Simulation summary

Calculations on diffusion of the pair of substitutional Cl and a vacancy on Si sites along the Σ5 (210)[001] symmetric tilt grain boundary in fluorite NiSi2 with PBEsol (remark: not checked against measurements) yield an E_segr vs the same defect in bulk NiSi2 (<0 = bound) of -1.21 eV.

Calculations on the band of the O-H stretch of weakly hydrogen-bonded OH bonded to Si (2 modes per cell) at the reacting site before the step O-MoCl4* + BEt3 → O-MoEtCl3* + BEt2Cl (earlier: MoCl5 binds at O-H and loses Cl as HCl) on low-cristobalite SiO2(101) (single-silanol coverage: 4.9 nm⁻²) (lateral cell size 1.6 nm²) with r2SCAN+rVV10 (remark: not checked against measurements) yield an IR intensity per cell with the field normal to the surface of 160 km/mol.

Calculations on a surface Hf atom (bonded to 5 O and N, and to O of the adsorbate; 1.2 Å below the adsorbate-free surface's top heavy atom) beside adsorbed atomic O on aminated m-HfO2(001) with 3.8 bridging NH2/nm² and 3.8 bridging OH/nm² (adsorbate coverage of 0.95 per nm²) with PBEsol ΔSCF on r2SCAN+rVV10 geometries (remark: its lab check passed, but had no case like this; the surface is metastable, as it has a lower form; its calibration, in a metal, may not carry over; at best metastable, as a reacted form is lower; a bond of the surface opens; less sure for a transition metal in a compound) yield an EB(Hf 4f7/2) (adsorbate-free surface E_vac = 0, calibrated to one experimental line) of 20.10 eV.

With r2SCAN on HSE06 geometries, we obtain for the C_Al–Y_Al complex in corundum (alumina) (charge 0, spin 1/2, about C1 symmetry, nucleus: Y with 7 O at 1.98 to 2.98 Å, part of the defect, 3.19 Å from the atom with the most spin) (remark: the isotropic part lacks core polarization) an A_iso(⁸⁹Y) of -8.74 MHz and an Y-89 axial HFCC b (A∥ = a_iso + 2b) of -0.70 MHz.

With r2SCAN, we obtain for an extra Al atom in amorphous GeSe (charge +3, mean over cells' lowest sites) (remark: a learned potential made the glass) a QTAIM charge of Al of 2.16 e and a net spin magnetization of 0.0 μ_B.

With harmonic transition-state theory on optB88-vdW//rev-vdW-DF2, we obtain for the reaction Ru(C2H5)Cp(CO)2* + O* → Ru(C2H5)Cp(CO)* + CO2* on Ru(10-11) (remark: the same calculation in rev-vdW-DF2 missed its lab check on barriers; a bond is so stretched that an adsorbate may be little more than its pieces; the saddle is only one stage's, and another may be higher; the barrier may be far too high, as the path may not begin at the reactant's lowest pose; DFT didn't follow the whole path) a common logarithm of the rate constant of the back reaction in s⁻¹ per site, at 300 °C and unit coverages of -1.4.

Calculations on the Sc_Al–Ti_Al complex in wurtzite aluminum nitride (charge 0, spin 1/2, about Cs symmetry, nucleus: Sc with 4 N at 2.03 to 2.09 Å, part of the defect, 3.12 Å from the atom with the most spin) with r2SCAN on HSE06 geometries (remark: transition-metal guests' couplings missed their lab check) yield an isotropic ⁴⁵Sc hyperfine coupling constant A_iso of -5.06 MHz and an anisotropic hyperfine constant b of ⁴⁵Sc (A∥ = a + 2b) of 3.23 MHz.

With HSE06 on r2SCAN geometries, we obtain for an O atom (bonded to 1 In, 1 Ga and 1 Zn; 2.67 Å from the defect) at interstitial H (charge +1; as a hydroxyl; nearest metals Ga at 2.6 Å, In at 2.7 Å, In at 2.7 Å, Ga at 3.0 Å and Zn at 3.4 Å) in InGaZnO4 with an amorphous structure (remark: such values missed their lab check; a learned potential made the glass; includes a lasting rearrangement of the glass) a ¹⁷O C_Q of 5.60 MHz.

Calculations on the polar Pca2₁ phase of Hf0.75Zr0.25O2 with 6.25 cat.% Ba and compensating vacancies on 3.12% of O sites (no applied stress, random alloy modelled by one Hf23Zr7Ba2O62 SQS, single-domain, axis convention: 1 the longest axis, 3 parallel to P on the fluorite-referenced branch) with r2SCAN+rVV10 (remark: not checked against measurements) yield an elastic modulus C44 of 90 GPa, an elastic modulus C55 of 83 GPa and an elastic modulus C66 of 109 GPa.

Calculations on a single Hf adatom at a close-packed step on the Nb(110) surface with r2SCAN+rVV10 (remark: this method missed its lab check on metal adatoms; the slab's magnetism may be an artefact) yield a ΔE_ads at the bottom of the step, from the free atom (negative for exothermic adsorption) of -6.662 eV.

Calculations on O-site N near the a-HfO2/a-InGaZn4O7 interface (d = 0.7 Å from interface 2 into a-HfO2, local coordination 3 × Hf) with TASK (remark: one site in one model; includes a wider rearrangement of the stack; not converged with the cell's size; its depth differs with its charge; the same calculation in HSE06 missed its lab check) yield a U_eff (q = +2) of -0.92 eV.

With r2SCAN+rVV10, we obtain for a bilayer of ZrSSe (S-Zr-Se from the bottom) with its upper layer shifted 1/6 of the cell's long diagonal from AbC CbA stacking (sites lettered from the bottom, anions in capitals, AbC AcB is at 1/3) (remark: not checked against measurements) an E_tot − E_tot(AbC AcB stacking) of 38.00 meV per unit cell, an interlayer separation measured between the facing planes of atoms of 3.409 Å and an electrostatic potential difference (vacuum above minus vacuum below) of -138.2 mV.

With r2SCAN+rVV10//rev-vdW-DF2, we obtain for the sublimation 1/2 Ga2(C5H12N3)2(NMe2)4(s) → GaC9H24N5(g) (C5H12N3 has SMILES CN(C)C(=[N-])N(C)C) (molecular crystal (hypothetical), prototype: Al analogue, space group: P-1, f.u. per primitive cell: 2, disorder: approximated by an ordered model) (remark: the same calculation in rev-vdW-DF2 missed its lab check on differences between like compounds) a ΔE_sub (static, no vibrations) of 199.0 kJ mol⁻¹ and a Δ_subH at 298 K (approximated by static Δ_subE − 2RT) of 194.0 kJ mol⁻¹.

With r2SCAN + Kubo-Greenwood on PBEsol geometries, we obtain for randomly placed Si vacancies in YSi (Cmcm) (6.2 per 100 lattice sites, or 12% of the Si sites, begun with parallel moments, atoms at rest, averaged over directions) (remark: this functional tends to overestimate metals' moments; relaxed without spin) a residual resistivity ρ_↑ of the spin channel parallel to the initial magnetic moments of 320 μΩ-cm and a residual electrical resistivity of the down-spin subband alone (initial moments taken as spin up) of 290 μΩ-cm.

With r2SCAN+rVV10, we obtain for GaN, layered hexagonal, buckling suppressed by constraint, In dopant on 8.33% of cation sites (Ga44In4N48 SQS supercell, one configuration, coherent with wurtzite (0001) at 0% biaxial strain) (remark: not checked against measurements) an energy referenced to the wurtzite film of 568.2 meV per formula unit.

With r2SCAN+rVV10, we obtain for the ligand transfer O* + BBr3 → O-BBr2* + Br*, which hands Br to a top Zr atom (originally bonded to 6 O) on clean (-111)-oriented slab of monoclinic ZrO2 (lateral cell area of 1.33 nm²) (remark: not checked against measurements; the ligand ends on another atom) a ΔE_rxn (separated reactants → product) of -3.35 eV.

Calculations on B on N's site in BN (F-43m) (charge 0, spin 1, about Cs symmetry, nucleus: N with 4 B at 1.54 to 1.58 Å, 2.57 Å from the atom with the most spin, mean of 2 alike) with DD-PBE0 on HSE06 geometries (remark: the ground state is unsure) yield a ¹⁴N isotropic hyperfine coupling constant of 4.25 MHz, a dipolar hyperfine coupling T of ¹⁴N (A∥ = A_iso + 2T) of 1.51 MHz, a quadrupolar coupling constant CQ for nitrogen-14 of -0.26 MHz and a N↑ − N↓ in the atom's Voronoi cell of 0.049 electrons.

Calculations on the gas-phase ion-pair formation e⁻ + Co(NH2)(iPr-amd) → Co(iPr-amd)⁺ + NH2⁻ + e⁻ (iPr-amd: N,N'-diisopropylacetamidinato) with r2SCAN-D4//ωB97X-D3(BJ) (remark: not checked against measurements) yield a thermodynamic energy threshold E_thr at 0 K of 8.81 eV.

Calculations on interstitial Ar in rhombohedral Bi2Se3 (R-3m) with HSE06 (remark: the guest may have taken a host atom's site) yield a shortest Ar–Bi bond length, q = +2 of 3.35 Å.

Calculations on RhCl(PF3)2* dissociation into RhCl(PF3)* and PF3* on Rh(100) with rev-vdW-DF2 (remark: this method missed its lab check; it probably has a faster way to split) yield a transition-state energy relative to the gas-phase reactant of -3.90 eV.

With r2SCAN, we obtain for an O atom (bonded to 1 In and 2 Ga; 3.00 Å from the defect) at interstitial H (charge -1; as H on metal; nearest metals Ga at 1.7 Å, In at 2.1 Å, Ga at 2.5 Å, Ga at 3.1 Å and Ga at 3.4 Å) in a-InGaO (In:Ga = 1:2) (remark: such values missed their lab check; a learned potential made the glass; usually not the lowest form at this charge) a ¹⁷O C_Q of 4.07 MHz and an asymmetry parameter η of the electric field gradient tensor of 0.45.

With r2SCAN+rVV10, we obtain for AbbA/CaaC/AccA/CbbC-stacked 4-layer GaS (stacking written from the bottom layer up, anion sites capitalized) (remark: not checked against measurements) an electrostatic potential offset of layer 2 relative to layer 1 (averaged over each layer's atoms, layers labelled from the bottom) of 17.0 mV, a sheet density of electrons donated by layer 1 to layer 2 above of -0.54 ×10¹² cm⁻², an electrostatic potential offset of layer 3 relative to layer 2 (averaged over each layer's atoms, layers labelled from the bottom) of 0.0 mV, a sheet density of electrons donated by layer 2 to layer 3 above of 0.00 ×10¹² cm⁻², an electrostatic potential offset of layer 4 relative to layer 3 (averaged over each layer's atoms, layers labelled from the bottom) of -17.0 mV and a sheet density of electrons donated by layer 3 to layer 4 above of 0.54 ×10¹² cm⁻².

Calculations on a free-standing (010) slab of polar orthorhombic (Pca21) ZrO2 with 6 cation layers (polar axis c, unpassivated 2×1 cell, 1 Ti replacing Zr in a 54 Å² cell, dopants at mid-thickness) with LDA on r2SCAN+rVV10 geometries (remark: not checked against measurements) yield an E_sol vs. TiO2 (rutile, consumed) and ZrO2 (monoclinic, released) of 0.176 eV per Ti and a magnitude of the doping-induced change in the vacuum-level step of 0.19 eV.

With r2SCAN+rVV10, we obtain for the band of the antisymmetric Si-H stretch of SiH3 bonded to Si (2 modes per cell) at the reacting site after the step SiH3Cl(g) → SiH3* + Cl* (at the two atoms of one dimer (bare Si and bare Si)) on Si(001)-(2×1) surface terminated with hydrogen except at the reaction site (lateral cell size 2.4 nm²) (remark: the product may have lower forms) a harmonic wavenumber of the lowest mode in the band of 2212 cm^-1 and a ν̃_harm of the band's highest-wavenumber component of 2218 cm^-1.

With r2SCAN+rVV10//rev-vdW-DF2, we obtain for the reaction 4 Pt(s) + B2H6(g) → 2 Pt2B(s) + 3 H2(g) (remark: not checked against measurements) a ΔE_rxn (electronic) of -1.05 eV, a ΔG_rxn (200 °C, each gas at 1 bar) of -2.54 eV, a ΔG_rxn (300 °C, each gas at 1 bar) of -2.77 eV and a ΔG_rxn (400 °C, each gas at 1 bar) of -3.01 eV.

Calculations on Sb4 adsorbed on single-layer 1T-PtSe2 (adsorbed without reacting with the surface) with r2SCAN+rVV10 (remark: this method missed its lab check) yield an energy difference between heaped or upright and flat-lying structures (former minus latter) of -1.57 eV.

With r2SCAN+rVV10, we obtain for the reaction Se-Se + H2O → Se-OH + H-Se of one molecule with one Se-Se bond in amorphous As2Se3 (at one 2.46 Å bond picked for a low transition state, with the attacked Se bonded to 1 As and 1 Se, and the leaving Se to 1 As and 1 Se at an angle of 80° to the bond, with the molecule beside it, before it reacts) (remark: a learned potential made the glass) an atoms-in-molecules (AIM) charge on the Se undergoing attack of -0.11 e, a partial charge (Bader) on the leaving Se of -0.25 e, a net Bader charge on the reacting molecule's O of -1.25 e and a net Bader charge on the transferring H of 0.60 e.

With PBE0-D3(BJ)//ωB97X-D3(BJ), we obtain for the gas-phase abstraction Cu(P(CH3)3)(acac) + CH3 → Cu(P(CH2)(CH3)2)(acac) + CH4 (acac: acetylacetonate) (remark: the same calculation in ωB97M-V missed its lab check on transition metals' reaction enthalpies) a ΔrH(298 K) of -27.7 kJ mol⁻¹.

Calculations on one HF molecule on free-standing monolayer 1H-MoS2 with two S vacancies, one in each face and as close as they can be (dissociated and chemisorbed) with rev-vdW-DF2 on r2SCAN+rVV10 geometries (remark: one such state, which may not be the lowest) yield a total magnetic moment μ_tot (spin contribution) of 2 μ_B.

With ωB97X-D3(BJ), we obtain for the gas-phase ligand exchange Ir(CH2CHCHCH2)Cp + AlCl3 → Ir(CH2CHCHCH2)Cl + AlCpCl2 a S(products) − S(reactants) at 298 K and 1 bar of 40.1 J/(mol K) and a ΔZPVE from reactants to products of -1.4 kJ mol⁻¹.

With r2SCAN on r2SCAN+rVV10 geometries, we obtain for a surface Ir atom (bonded to 9 Ir, and to C of the adsorbate; 1.2 Å below the adsorbate-free surface's top heavy atom) beside intact adsorbed (1,5-cyclooctadiene)(ethylcyclopentadienyl)iridium on Ir(111) with a quarter monolayer of O adsorbed at fcc hollows in a (2×2) pattern (adsorbate coverage of 0.98 per nm²) an initial-state Bader charge of Ir (no core hole) of 0.07 e and a q_Bader(Ir) with the core hole (hole charge included) of -0.10 e.

With harmonic transition-state theory on RPBE//rev-vdW-DF2, we obtain for the elementary step CH2N* + * → HCN* + H* on Ni2Al3(10-11) with Al termination a base-10 logarithm of the forward reaction rate constant in s⁻¹ at 200 °C of 0.6, a base-10 logarithm of the forward reaction rate constant in s⁻¹ at 300 °C of 2.8, a base-10 logarithm of the forward reaction rate constant in s⁻¹ at 400 °C of 4.4 and a common logarithm of the rate constant of the back reaction in s⁻¹ per site, at 300 °C and unit coverages of 3.7.